First-principles data

ordered AlSb₀.₅As₀.₅ (space group #115), phosphorus interstitial, ordered alloy; r2SCAN+rVV10; Bader charge of the P atom (defect charge +1): -1.13 e; Bader charge of the P atom (defect charge 0): -1.37 e; Bader charge of the P atom (defect charge -1): -1.61 e
normal spinel MgAl₂O₄, phosphorus atom occupying an aluminum lattice site; r²SCAN; Bader charge of the P atom (defect charge +2): 3.73 e; Bader charge of the P atom (defect charge 0): 2.11 e